Simulation summary

| Formula | Space group | System | Functional | Change in relaxation volume upon pair formation [Å^3] | max. displacement of a matrix atom [angstrom] | q<sub>Bader</sub>(Si) [e] | Minimum Si-Cu distance [angstrom] | Si off-site displacement [angstrom] | q<sub>Bader</sub>(Cl) [e] |
|---|---|---|---|---|---|---|---|---|---|
| copper | Fm-3m | substitutional Si-Cl pair (both on Cu sites), 108-site supercell, 3.09 Å apart, on lattice sites 2.53 Å apart, sharing no host neighbours | r²SCAN | 0.8 | 0.18 | 0.09 | 2.41 | 0.16 | -0.61 |